compound, space group, measured, theory, result
TlSrMoF6, P-31c, -, r2SCAN+U, electron DOS mass mde 0.55 mₑ; 300 K effective density of conduction-band states NC 1e+19 cm^-3; energy separation to the next conduction band of the same spin 0.56 eV; opposite-spin CB edge relative to the overall CB minimum 0.08 eV; valence-band hole effective mass 5.1 mₑ; DOS effective mass m*_DOS (holes) 3.9 mₑ
Zr2PI2, P-3m1, -, r2SCAN+rVV10, average interband ε₂ between 800 and 2500 nm 6.3
TaCoRuIr, Pmmm, -, r2SCAN, "resistivity × MFP, worst axis 20.0 ×10⁻¹⁶ Ω m²"
Na2Cr2PuS6, C2/m, -, r2SCAN, ΔHf -1.41 eV/atom
selenium monosulfide (SeS), P1, -, r2SCAN+rVV10, slope of Eg versus pressure -195 meV/GPa; calculated change in band gap per unit volumetric strain 2.43 eV; calculated hydrostatic deformation potential of the lowest direct gap (dE/d ln V) 2.72 eV; modulus of hydrostatic compression 12.5 GPa
Y6RhAl2, P-62m, -, r2SCAN, Vzz(Rh) 14.3 ×10²¹ V/m²; Rh-site field-gradient asymmetry parameter 0.00; Vzz(Al) 3.19 ×10²¹ V/m²; Al-site field-gradient asymmetry parameter 0.00; magnitude of CQ(Al) 11.3 MHz; max. NQR freq. (Al) 3.39 MHz
BaMnAlF7, C2/c, -, HSE06, max. abs. magnetic moment per Mn atom (within atomic spheres) 4.24 Bohr magnetons
Ti3GaC, P2/m, -, r2SCAN, CIE L* 76; a* (CIELAB colour) 0.00; b* value 2; chroma C* 2
FeThCl6, C2/c, -, HSE06, calculated Eg 3.77 eV
TaIrCuGa, F-43m, -, r2SCAN, average volume per atom 14.6 Å³ per atom
rock-salt BaSe, Fm-3m, "formation enthalpy = -378.7 kJ/mol (single crystal, 298.15 K, re-evaluated early data, solution calorimetry)", r2SCAN+rVV10, ΔHf -2.40 eV/atom
Na4Tb3PuS8, R-3m, -, r2SCAN shifted to the HSE06 gap, ordinary index no at 589 nm (E ⊥ c) 2.27; refractive index nc at 589 nm 2.10
SrPdAuAl2, P4/nmm, -, r2SCAN, optical absorption per unit volume of a small spherical particle in water between 400 and 700 nm 30 μm²/μm³; optical absorption per unit volume of a small spherical particle in water between 700 and 1350 nm 3.5 μm²/μm³
CaIr2Al9, I41/amd, -, r2SCAN, shear elastic modulus 53.7 GPa; elastic modulus 140 GPa; ν 0.30; crystal density 5.59 g/cm^3; modulus of hydrostatic compression 118 GPa; universal anisotropy factor AU 0.18
K2NaAsO4, P21/m, -, r2SCAN, shortest As–O distance 1.69 Å; shortest Na–O distance 2.23 Å; shortest K–O distance 2.61 Å
Cr(SeO3)F, P-1, -, r2SCAN+U, electron DOS mass mde 2.9 mₑ; 300 K effective density of conduction-band states NC 1.2e+20 cm^-3; energy separation to the next conduction band of the same spin 0.04 eV; valence-band hole effective mass 6.0 mₑ; DOS effective mass m*_DOS (holes) 8.6 mₑ; effective DOS Nv (T = 300 K) 6.3e+20 cm^-3